First-principles data

According to B2GP-PLYP-D3(BJ)//ωB97X-D3(BJ), the dissociative attachment process e + GeF(NH2) → F + Ge(NH2)⁻ in the gas phase (remark: not checked against measurements) has a minimum energy thermochemically required for the reaction at 0 K of 5.33 eV.
At the PBE0-D3(BJ)//ωB97X-D3(BJ) level, Cl-atom loss on electron ionization of gaseous SnClBr2 (products: SnBr2⁺ + Cl + 2 e⁻) (remark: not checked against measurements) shows a minimum energy thermochemically required for the reaction at 0 K of 11.39 eV.
According to ωB97M-V//ωB97X-D3(BJ), the process e⁻ + NOI → NI⁻ + O (DEA, gas phase, product anion as loosely associated fragments) (remark: not checked against measurements) has a minimum energy thermochemically required for the reaction at 0 K of 3.94 eV.
At the B2GP-PLYP-D3(BJ)//ωB97X-D3(BJ) level, the gas-phase dissociative ionization e⁻ + GaMe2(tBu) → GaMe2 + tBu⁺ + 2 e⁻ (remark: not checked against measurements) shows a minimum energy thermochemically required for the reaction at 0 K of 9.45 eV.
According to CCSD(T)//ωB97X-D3(BJ), the dissociative attachment process e + PbBr3 → Br + PbBr2⁻ in the gas phase (remark: not checked against measurements) has a minimum energy thermochemically required for the reaction at 0 K of -1.13 eV.
According to ωB97M-V//ωB97X-D3(BJ), the gas-phase ion-pair formation e⁻ + GaOF → GaF⁺ + O⁻ + e⁻ (remark: not checked against measurements) has a minimum energy thermochemically required for the reaction at 0 K of 11.78 eV.
According to B2GP-PLYP-D3(BJ)//ωB97X-D3(BJ), the gas-phase dissociative ionization e⁻ + SiMe2(OiPr) → SiMe(OiPr) + CH3⁺ + 2 e⁻ (remark: not checked against measurements) has a minimum energy thermochemically required for the reaction at 0 K of 11.95 eV.
According to r2SCAN-D4//ωB97X-D3(BJ), the reaction IrCl(OH)(g) + e⁻ → IrCl(g) + OH⁻(g) (remark: not checked against measurements) has a minimum energy thermochemically required for the reaction at 0 K of 2.37 eV.
According to r2SCAN-D4//ωB97X-D3(BJ), the gas-phase dissociative electron attachment e⁻ + tfac → CH3C(O)CHCO⁻ + CF3 (parent molecule: the neutral radical of the trifluoroacetylacetonato ligand) (remark: not checked against measurements) has a minimum energy thermochemically required for the reaction at 0 K of 0.22 eV.
At the B2GP-PLYP-D3(BJ)//ωB97X-D3(BJ) level, the gas-phase dissociative ionization e⁻ + SiH3CH2SiH2Me → SiH3CHSiH2CH3⁺ (rearranged) + H + 2 e⁻ (parent molecule: 1,3-disilabutane) (remark: not checked against measurements) shows a minimum energy thermochemically required for the reaction at 0 K of 10.08 eV.
At the ωB97M-V//ωB97X-D3(BJ) level, the gas-phase dissociative ionization e⁻ + Sc(vinyl)Cl2 → Sc(vinyl)Cl + Cl⁺ + 2 e⁻ (remark: not checked against measurements) shows a minimum energy thermochemically required for the reaction at 0 K of 18.22 eV.
At the PBE0-D3(BJ)//ωB97X-D3(BJ) level, the gas-phase dissociative ionization e⁻ + NiCp(OH) → Ni(OH) + Cp⁺ + 2 e⁻ (remark: not checked against measurements) shows a minimum energy thermochemically required for the reaction at 0 K of 11.72 eV.
At the r2SCAN-D4//ωB97X-D3(BJ) level, the gas-phase dissociative ionization e⁻ + CBr → C⁺ + Br + 2 e⁻ (remark: not checked against measurements) shows a minimum energy thermochemically required for the reaction at 0 K of 15.26 eV.
At the B2GP-PLYP-D3(BJ)//ωB97X-D3(BJ) level, the gas-phase dissociative ionization e⁻ + In(NH2)2 → In(NH2)⁺ + NH2 + 2 e⁻ (remark: not checked against measurements) shows a minimum energy thermochemically required for the reaction at 0 K of 8.99 eV.
According to PBE0-D3(BJ)//ωB97X-D3(BJ), the gas-phase dissociative ionization e⁻ + MeNH2 → NHMe⁺ (rearranged) + H + 2 e⁻ (parent molecule: methylamine) has a minimum energy thermochemically required for the reaction at 0 K of 10.14 eV.
At the r2SCAN-D4//ωB97X-D3(BJ) level, the gas-phase ion-pair formation e⁻ + As(vinyl)2 → As(vinyl)⁻ + C2H3⁺ + e⁻ (remark: not checked against measurements) shows a minimum energy thermochemically required for the reaction at 0 K of 10.65 eV.
According to CCSD(T)//ωB97X-D3(BJ), the gas-phase dissociative ionization e⁻ + AlH3(NEtMe2) → AlH3⁺ + NEtMe2 + 2 e⁻ (remark: not checked against measurements) has a minimum energy thermochemically required for the reaction at 0 K of 11.84 eV.
According to PBE0-D3(BJ)//ωB97X-D3(BJ), the gas-phase dissociative ionization e⁻ + ZrF4(thf) → ZrF3(thf) + F⁺ + 2 e⁻ (thf: tetrahydrofuran) (remark: not checked against measurements) has a minimum energy thermochemically required for the reaction at 0 K of 24.04 eV.
According to B2GP-PLYP-D3(BJ)//ωB97X-D3(BJ), the gas-phase dissociative electron attachment e⁻ + ZnMeI → ZnI⁻ + CH3 (remark: not checked against measurements) has a minimum energy thermochemically required for the reaction at 0 K of 0.71 eV.
At the B2GP-PLYP-D3(BJ)//ωB97X-D3(BJ) level, dissociative electron ionisation of isolated ZnH(NiPr2) (products: ZnH, rearranged NiPr2⁺, 2 e⁻) (remark: not checked against measurements) shows a minimum energy thermochemically required for the reaction at 0 K of 8.21 eV.
According to B2GP-PLYP-D3(BJ)//ωB97X-D3(BJ), the dissociative attachment process e + MoO2(NH2)2 → O + MoO(NH2)2⁻ in the gas phase (remark: not checked against measurements) has a minimum energy thermochemically required for the reaction at 0 K of 6.07 eV.
According to r2SCAN-D4//ωB97X-D3(BJ), the gas-phase ion-pair formation e⁻ + EtCpH → C5H5⁻ (SMILES [C]1=CC=CC1) + C2H5⁺ + e⁻ (parent molecule: 1-ethylcyclopentadiene) (remark: not checked against measurements) has a minimum energy thermochemically required for the reaction at 0 K of 11.40 eV.
At the B2GP-PLYP-D3(BJ)//ωB97X-D3(BJ) level, the gas-phase dissociative electron attachment e⁻ + RhCp(PF3) → RhCp + PF3⁻ (remark: not checked against measurements; a ground state's spin is unsure) shows a minimum energy thermochemically required for the reaction at 0 K of 2.64 eV.
At the r2SCAN-D4//ωB97X-D3(BJ) level, the gas-phase dissociative ionization e⁻ + InMe2(hfac) → InMe(hfac)⁺ + CH3 + 2 e⁻ (hfac: hexafluoroacetylacetonato) (remark: not checked against measurements) shows a minimum energy thermochemically required for the reaction at 0 K of 9.30 eV.